Computed values

Re at the coincidence boundary between Mo (110) and hexagonal wurtzite AlN (000-1) terminated by N, A = 0.84 nm² per solute, coincidence lattice of 6:5 surface meshes, azimuthal rotation 19.5°, AlN strained by 1.4% and -0.6% by GGA-PBEsol (remark: the same calculation in r2SCAN missed its lab check; an idealized interface, with no sites tried inside the AlN; includes a transfer of charge that parted faces wouldn't have) -> Rice-Wang change in cleavage work per impurity atom (negative when embrittling), impurity left on the AlN side of the cleaved interface -0.95 eV
P at the Mo(110)/TaN(0001) coincidence interface with N-terminated WC-type TaN, A = 1.05 nm² per solute, coincidence lattice of 15:14 surface meshes, azimuthal rotation 0.4°, TaN strained by 1.4% and -0.7% by GGA-PBEsol (remark: the same calculation in r2SCAN missed its lab check; an idealized interface, with no sites tried inside the TaN; the fracture surfaces are metastable) -> Rice-Wang ΔW_sep per solute, solute retained on the cleaved Mo surface (< 0 embrittling) -1.55 eV
magnesium substituting for cobalt at the coincidence interface between Si-terminated CoSi₂(111) and N-terminated WC-type TaN(0001), A = 0.86 nm² per solute, coincidence lattice of 7:12 surface meshes, azimuthal rotation 10.9°, TaN strained by -2.2% and -2.2% by RPBE (remark: the same calculation in r2SCAN missed its lab check; an idealized interface, with no sites tried inside the TaN; may depend strongly on the coverage; a lower structure may exist; the clean interface may be only metastable; the conductor would break within itself first; the fracture surfaces are metastable) -> Rice-Wang change in cleavage work per impurity atom (negative when embrittling), impurity left on the CoSi₂ side of the cleaved interface 0.67 eV
Zn at the Cu(111)/Ti(0001) coincidence interface, areal solute density 1/0.66 nm⁻², commensurate 4:3 surface cells, θ = 30°, ε(Ti) = -0.6%, -0.6% by r²SCAN (remark: this method missed its lab check; an idealized interface, with no sites tried inside the Ti; the conductor would break within itself first) -> Rice-Wang ΔW_sep per solute, solute retained on the cleaved Ti surface (< 0 embrittling) 0.18 eV, W_sep(segregated) − W_sep(clean), solute on the Ti free surface 0.04 J/m^2
Nb at the Rh(111)/TaN(0001) coincidence interface with Ta-terminated WC-type TaN, A = 1.00 nm² per solute, coincidence lattice of 16:13 surface meshes, azimuthal rotation 13.9°, TaN strained by 1.5% and 1.5% by r²SCAN (remark: this method missed its lab check; an idealized interface, with no sites tried inside the TaN; the host has moments that may be an artifact; the conductor would break within itself first) -> Rice-Wang ΔW_sep per solute, solute retained on the cleaved Rh surface (< 0 embrittling) -0.49 eV, W_sep(segregated) − W_sep(clean), solute on the Rh free surface -0.08 J/m^2
Al at the Σ7 (321)[-111] symmetric tilt grain boundary in fcc Ir, one solute atom per 0.83 nm² by r²SCAN (remark: only its sign was checked against measurements) -> Rice-Wang strengthening energy per solute atom (positive = strengthening, negative = embrittling), solute in its most stable site on either fracture surface -0.93 eV, Δ(2γ_int), solute at its most stable site on either fracture surface -0.18 J/m^2
Si solute at the Σ13 (431)/[-111] symmetrical tilt grain boundary of fcc Cu, one segregated atom for every 0.98 nm² of boundary by r²SCAN (remark: only its sign was checked against measurements) -> Rice-Wang embrittlement energy per solute atom, signed negative for embrittlers and positive for cohesion enhancers, solute not redistributed after cleavage -0.11 eV, ΔW_sep (solute at its as-cleaved surface site) -0.02 J/m^2
Au at the Cu(111)/TaN(0001) coincidence interface with N-terminated WC-type TaN, A = 0.66 nm² per solute, coincidence lattice of 4:3 surface meshes, azimuthal rotation 30°, TaN strained by -0.6% and -0.6% by GGA-PBEsol (remark: the same calculation in r2SCAN missed its lab check; an idealized interface, with no sites tried inside the TaN; the fracture surfaces are metastable) -> Rice-Wang ΔW_sep per solute, solute retained on the cleaved Cu surface (< 0 embrittling) -0.54 eV
W-for-Si substitution at the Σ9 (221)[1-10] symmetric tilt grain boundary in CaF2-structured CoSi₂, one segregated atom for every 1.27 nm² of boundary by RPBE (remark: not checked against measurements) -> Rice-Wang embrittlement energy per solute atom, signed negative for embrittlers and positive for cohesion enhancers, solute not redistributed after cleavage 1.67 eV
F_i at the NiSi₂(111)/3C-SiC(111) CSL interface (both surfaces Si-terminated), A = 1.13 nm² per solute, coincidence lattice of 9:13 surface meshes, azimuthal rotation 13.9°, SiC strained by 2.9% and 2.9% by GGA-PBEsol (remark: the same calculation in r2SCAN missed its lab check; an idealized interface, with no sites tried inside the SiC; the conductor would break within itself first) -> Rice-Wang change in cleavage work per impurity atom (negative when embrittling), impurity left on the NiSi₂ side of the cleaved interface -1.88 eV
interstitial O at the coincidence interface of IrAl(110) with O-terminated α-quartz SiO2(0001), A = 1.27 nm² per solute, coincidence lattice of 10:6 surface meshes, azimuthal rotation 0°, SiO₂ strained by 1.4% and -0.6% by r²SCAN (remark: this method missed its lab check; an idealized interface, with no sites tried inside the SiO2; the partner has distorted; may depend strongly on the coverage; the host has moments that may be an artifact; the conductor would break within itself first; the fracture surfaces are metastable; the bare oxygen-rich face may have a lower form) -> Rice-Wang change in cleavage work per impurity atom (negative when embrittling), impurity left on the IrAl side of the cleaved interface -1.84 eV, change in ideal work of separation per unit area on solute segregation, solute remaining on the IrAl surface -0.23 J/m^2
interstitial C atom at the coincidence interface formed by the NiAl(110) and Ru(0001) surfaces, areal solute density 1/0.93 nm⁻², commensurate 8:15 surface cells, θ = 30°, ε(Ru) = -0.2%, -2.2% by GGA-PBEsol (remark: the same calculation in r2SCAN missed its lab check; an idealized interface, with no sites tried inside the Ru; the conductor would break within itself first) -> Rice-Wang ΔW_sep per solute, solute retained on the cleaved Ru surface (< 0 embrittling) -0.42 eV